r2SCAN+rVV10 predicts that the (001) surface of LiRuO3 (P21/m) (14.2 Å film) has a workfunction of 6.0 eV.

r2SCAN predicts that the (010) surface of Nb5Cr (Cmmm) (6.7 Å film) has a workfunction of 4.6 eV.

HSE06 predicts that the (010) surface plane of orthorhombic Sc$_6$Zn$_5$Si (Cmmm) (14.0 Å film) has a workfunction of 4.0 eV.

r2SCAN+SOC gives the (100) surface plane of tetragonal Ta$_8$Pt (I4/mmm) (9.6 Å film) a workfunction of 3.9 eV.

r2SCAN+SOC predicts that the (11-20) surface of HfCuZn (P-6m2) (12.8 Å film) has a workfunction of 4.5 eV.

r2SCAN+D3(BJ) gives a 2D sheet of rhombohedral Ta$_2$CSb$_2$ (R$\bar{3}$m) (2 layers) (remark: doubtful) a workfunction of 4.5 eV.

LDA gives the (001) surface plane of cubic TiAl$_{12}$ (Im$\bar{3}$) (3.8 Å film) a workfunction of 4.3 eV.

rMS-RPBEl predicts that the (010) surface plane of orthorhombic NbW (Cmmm) (9.1 Å film) has a workfunction of 4.5 eV.

r2SCAN+D3(BJ)-ATM predicts that the (100) surface plane of tetragonal BaAu$_2$SnSb (I$\bar{4}$m2) (9.4 Å film) has a workfunction of 3.7 eV.

PBEsol gives the (100) surface of LaRh4In6 (I-42m) (10.3 Å film) a workfunction of 4.1 eV.

r2SCAN gives the (111) surface plane of cubic Co$_6$BSn$_2$ (Fm$\bar{3}$m) (12.9 Å film) a workfunction of 4.3 eV.

r2SCAN predicts that a neutral Sb vacancy (next to 1 Se and 5 Te) in a sheet of Sb$_6$SeTe$_8$ (30-atom cell) has a workfunction of 4.8 eV.